Calculated properties

[r²SCAN+rVV10] amorphous SiO2 slab with 4.1 Si-bound CH3 groups per nm² of surface, etch step (*O)2Si(CH3)2 + H2O(g) → (*O)2Si(CH3)(OH) + CH4(g) (H2O replacing CH3), at the Si that starts bonded to O at 1.64, O at 1.65, C at 1.84 and C at 1.85 Å, whose 1.85 Å bond breaks, 1.45 nm² cell (remark: one patch of a glass that a learned potential made; one site of one small amorphous model): Si-O distance at the transition state (a bond that the reaction forms) = 1.90 Å, C-H distance at the transition state (a bond that the reaction forms) = 1.35 Å, scissile O–H bond length in the transition structure = 1.23 Å, scissile Si–C bond length in the transition structure = 2.19 Å, lower limit of the transition-state imaginary vibrational frequency = 1171 cm⁻¹